{"compound": "(0001) surface of α-quartz (SiO₂) with 9.7 geminal silanol groups per nm²", "system": "S atom (bonded to O of the surface; accepting an H bond from O) of adsorbed atomic S, θ = 0.70 nm⁻²", "method": "r²SCAN+rVV10", "remark": "at best metastable, as a reacted form is lower", "adsorbate–surface S–O bond length [Å]": 1.81, "r(H···A) as hydrogen-bond acceptor from O–H [Å]": 1.95, "height above the topmost non-hydrogen atom of the adsorbate-free surface [Å]": 1.3}